1. IrCo<sub>2</sub>NiAl<sub>4</sub> (Pmmm), -2.25% isotropic strain within the (001) plane: GGA-PBE total magnetic moment per atom 0.1 Bohr magnetons per atom
2. Ge<sub>2</sub>V<sub>2</sub>Te<sub>5</sub> (P-3m1), +1.5% shear deformation between [1-100] and [11-20]: rVV10 total magnetic moment per atom 0.5 Bohr magnetons per atom
3. CoPtCu (P3m1): WC total magnetic moment per atom 0.6 Bohr magnetons per atom
4. AgCoVO<sub>4</sub> (Pnma): r²SCAN total magnetic moment per atom 0.4 Bohr magnetons per atom
5. triclinic CuWO<sub>4</sub>: HSE total magnetic moment per atom 0.2 Bohr magnetons per atom
6. SrMgCr<sub>4</sub>O<sub>8</sub> (Imm2): PBE+U total magnetic moment per atom 0.9 Bohr magnetons per atom
7. CuZr (Pm-3m), +3% equibiaxial strain in (111), other strain components zero: LDA (VWN) total magnetic moment per atom 0.0 Bohr magnetons per atom
8. FeCoB<sub>2</sub> (Amm2): rSCAN total magnetic moment per atom 0.3 Bohr magnetons per atom